DFT results

At the DFT (r2SCAN) level, the Ir-Pt-Zn compound IrPtZn₂ in Fm3̄m shows a calculated energy band gap of 0.00 eV. At the DFT (r2SCAN) level, the Fe-Ga-Al compound Fe₇GaAl₄ in P3̄m1 shows a calculated energy band gap of 0.00 eV. According to hybrid DFT (HSE06), aluminum fluoride (Al₂F₇) in R3m has a calculated energy band gap of 6.93 eV. At the r2SCAN+U+rVV10 level, cupric dichromate (CuCr₂O₇) in P2₁ shows a calculated energy band gap of 1.77 eV. At the G0W0 with spin-orbit coupling level, ZnIn3Al3SnN8 in P1 shows a calculated energy band gap of 2.55 eV. According to hybrid DFT (HSE06), Sc2OsSi in F-43m has a calculated energy band gap of 0.47 eV. According to hybrid DFT (HSE06), Be1 La2 O2 Si1 in P6₃/mmc has a calculated energy band gap of 1.03 eV. According to DFT (r2SCAN), yttrium indium nitride (Y₄InN₅) in R3̄m has a calculated energy band gap of 1.11 eV. When Cu2 S3 Si1 (phase not stated) is measured, the band gap is 2.56 eV. According to hybrid DFT (HSE06), Cu2 S3 Si1 in Cmc2₁ has a calculated energy band gap of 1.09 eV. According to hybrid DFT (HSE06), Cd1 Li2 Se4 Si1 in Pmn2₁ has a calculated energy band gap of 3.03 eV. At the hybrid DFT (HSE06) level, Ca4 Na6 O26 S6 in P1 shows a calculated energy band gap of 5.16 eV. At the hybrid DFT (HSE06) level, lanthanum iridium oxide (La₃IrO₆) in R3̄c shows a calculated energy band gap of 3.42 eV. According to DFT (r2SCAN), bismuth indium gallium oxide (Bi₃In₂Ga₃O₁₂) in Ia3̄d has a calculated energy band gap of 3.64 eV. At the hybrid DFT (HSE06) level, As1 Cd2 I1 Sb2 in C2/c shows a calculated energy band gap of 1.09 eV. At the hybrid DFT (HSE06) level, yttrium gold oxide (YAuO₂) in P6₃/mmc shows a calculated energy band gap of 3.65 eV. At the hybrid DFT (HSE06) level, Ga4Ge9P10Te3 in Pm-3 shows a calculated energy band gap of 0.39 eV. According to r2SCAN+rVV10, magnesium tin telluride (Mg₂₂SnTe₂₄) in P1 has a calculated energy band gap of 0.61 eV. According to hybrid DFT (HSE06), rhenium silicide (Re₂Si₃) in I4/mmm has a calculated energy band gap of 0.00 eV. According to hybrid DFT (HSE06), Bi2HgO4 in C2/m has a calculated energy band gap of 2.66 eV. At the DFT (r2SCAN) level, TaW7 in P4/mmm shows a calculated energy band gap of 0.00 eV. At the DFT (r2SCAN) level, NiFe4Te4 in I4/m shows a calculated energy band gap of 0.00 eV. According to HSEsol, In17TaSb6S36 in Pm has a calculated energy band gap of 0.56 eV. According to DFT (r2SCAN), Nb2Si2AsP in Pmma has a calculated energy band gap of 0.00 eV. At the r2SCANh level, In1 O48 Sb31 in P1 shows a calculated energy band gap of 2.96 eV.